Computed values

Task: estimate the r²SCAN+rVV10 result for HBr/a-Al2O3, clean amorphous surface (coverage 0.90 per nm², intact) (remark: one small patch, and a learned potential made the glass; at best metastable, as a reacted form is lower in r2SCAN+rVV10).
Answer: Bader charge on the adsorbate (net, positive for electron loss) 0.01 e and VL shift upon adsorption -0.03 eV

Task: estimate the r2SCAN result for a Ga atom (bonded to 4 O; to 5 O without the defect; 2.44 Å from the defect) at interstitial H (charge -1; as H on metal; nearest metals In at 1.7 Å, Ga at 2.4 Å, Ga at 2.9 Å, In at 2.9 Å and In at 3.2 Å) in amorphous indium gallium zinc oxide with an atomic ratio of In:Ga:Zn = 3:1:1 (remark: not checked against measurements; a learned potential made the glass; usually not the lowest form at this charge; without the cell's charged background, about 0.2 eV higher per unit of positive charge; with the core hole its sign may differ).
Answer: Ga 1s BE shift (initial state only) vs. mean Ga BE of the defect-free film 0.33 eV and Ga 1s binding energy shift in the initial-state approximation, relative to the same atom without the defect 0.23 eV

Task: estimate the HSE06 on r²SCAN geometries result for a Zn atom (bonded to 5 O; 2.70 Å from the defect) at interstitial H (charge -1; as a hydroxyl; nearest metals Zn at 2.6 Å, Zn at 2.6 Å, Zn at 2.6 Å, Ga at 2.7 Å and Zn at 2.7 Å) in amorphous indium gallium zinc oxide with an atomic ratio of In:Ga:Zn = 1:3:6 (remark: such values missed their lab check; a learned potential made the glass; metals trap two of the electrons, and in HSE06 such forms are almost never as stable as charge +1; includes a lasting rearrangement of the glass).
Answer: zinc-67 quadrupolar coupling C_Q -14.4 MHz

Task: estimate the HSE06 result for interstitial-type O defect near the boundary of non-crystalline Al2O3 on non-crystalline InGa3Zn2O8 (3.6 Å into the amorphous Al2O3 from interface 1, bonded to 1 Al + 1 O at charge +1, bonded to 4 Al at charge -2) (remark: one site in one model).
Answer: total spin moment in charge state +1 1 Bohr magnetons, nearest-neighbour distance of the O atom (O–O), q = +1 1.301 Å, IAO charge on the oxygen atom (q = +1) -0.16 e and highest Hirshfeld atomic spin density, on O, q = +1 0.48 Bohr magnetons

Q: What does r²SCAN+rVV10 give for the etch reaction 1/2 Sc2O3(s) + 3 CH3OH(g) → Sc(OCH3)3(g) + 1.5 H2O(g) of crystalline Sc2O3 (space group Ia-3)?
A: The overall ΔE per removed atom is 2.77 eV.

Task: estimate the rev-vdW-DF2 result for the band of the wag of CH2 bonded to C and two Ru (mixed with the twist of CH2 bonded to C and two Ru; the higher in wavenumber of 2 such; one mode per cell) at the reacting site after the step Et* → CH2=CH2* + H* (earlier: Et is adsorbed alone) on bare Ru(0001) surface (1.0 nm² cell) (remark: such values missed their lab check in r2SCAN+rVV10; the product may have lower forms).
Answer: ν̃_harm 1057 1/cm

Q: What does LAK on r²SCAN geometries give for an O atom (bonded to 2 In and 2 Zn at 1.95 to 2.26 Å) in amorphous indium gallium zinc oxide with an atomic ratio of In:Ga:Zn = 2:1:3 (defect-free, quenched sample 3) (remark: such values missed their lab check; a learned potential made the glass)?
A: The oxygen-17 quadrupolar coupling C_Q is -2.39 MHz.

Q: What does HISS give for a Si dangling bond (two C, one N back bonds) with the Si exchanged for P, near the nitrided SiO2–4H-SiC(11-20) interface (0.7 Å on the 4H-SiC side of interface 2) (remark: one site in one model; one charge is only metastable; the same calculation in HSE06 missed its lab check)?
A: The (+2/+1) charge transition level above the VBM of 4H-SiC is -0.17 eV, the (0/-1) charge transition level above the VBM of 4H-SiC is 4.44 eV, the (0/-2) charge transition level above the VBM of 4H-SiC is 4.29 eV and the (-1/-2) charge transition level above the VBM of 4H-SiC is 4.15 eV.